(0001)-oriented TaSn2 surface in P6_422, #181, 7.4 Å thin film
functional: PBEsol
specific surface energy: 1.46 J m⁻²

Nb3Ni5Sb5 in C2, (100) surface, 9.2 Å film
functional: HSE06
remark: doubtful: it includes the strain energy of another functional's geometry
specific surface energy: 1.73 J m⁻²